DFT results

Crystal, Case, Method, Remark, Result
B4 ZnO, "(Sn_Zn–Sn_Zn) defect complex, charge +2, atom: Sn with 4 O at 2.02 to 2.15 Å, part of the defect", r2SCAN ΔSCF, "such values missed their lab check, which had only other elements", Sn 3d initial-state CLS vs. Sn_Zn (q = +2) -0.45 eV
diamond cubic Si, "(Sn_Si–S_Si) defect complex, charge +2, atom: Sn with 3 Si at 2.53 Å and 1 S at 2.69 Å, part of the defect", r2SCAN ΔSCF, "such values missed their lab check, which had only other elements; one k-point can split like atoms by about 0.3 eV", Sn 3d initial-state CLS vs. Sn_Si (q = 0) 1.34 eV